Br3 I3 Mn1 Tc1 (space group P3, trigonal); r2SCAN+U; net magnetization 0.0 Bohr magnetons per atom
TmNi2Sn intermetallic (space group Pnma, orthorhombic); r2SCAN (remark: 4f moments left out); net magnetization 0.0 Bohr magnetons per atom
Mg1 Rb2 S4 Si1 (space group Fddd, orthorhombic); r2SCAN+rVV10; net magnetization 0.0 Bohr magnetons per atom
Be1 Li2 O4 Si1 (space group I-4, tetragonal); r2SCAN; net magnetization 0.0 Bohr magnetons per atom
Mn4Pt3Sb4 (manganese platinum antimonide) (space group P-43m, cubic); PBE; net magnetization 1.4 Bohr magnetons per atom
YCu2O4 (yttrium copper oxide) (space group C2/c, monoclinic); PBE; net magnetization 0.0 Bohr magnetons per atom
As1 N1 O1 Th2 (space group P2/m, monoclinic); HSE06; net magnetization 0.0 Bohr magnetons per atom
RbV3O6 (rubidium vanadium oxide) (space group P-1, triclinic); r2SCAN+U (remark: the magnetic order is undecided); net magnetization 0.4 Bohr magnetons per atom